First-principles data

As measured, unstrained MoTe2 (2H, P63/mmc) has a band gap of 1.0 eV.
Task: estimate the LDA result for 2H-MoTe2 (P63/mmc) (+1% biaxial strain in the (0001) plane).
Answer: theoretical bandgap 0.69 eV

Task: estimate the GW (G₀W₀@PBEsol) result for TlCdAsCl6 (P312).
Answer: theoretical bandgap 4.40 eV